First-principles data

Within PBE, a (010)-oriented surface of orthorhombic W$_3$Ge$_2$Si$_4$ (#42) (20.6 Å slab) is found to have a density of states within about 0.2 eV of the Fermi level of 0.402 states/eV per atom.

Within LDA, a sheet of 3R-NbS2 (R3m) (5 layers) is found to have a density of states within about 0.2 eV of the Fermi level of 0.936 states/eV per atom.

Within PBE, a (110)-oriented surface of orthorhombic RuIrNiCu (#25) (4.4 Å slab) is found to have a density of states within about 0.2 eV of the Fermi level of 1.381 states/eV per atom.

hexagonal TaN (#189) was studied in optB88-vdW, where its density of states within about 0.2 eV of the Fermi level equals 0.095 states/eV per atom.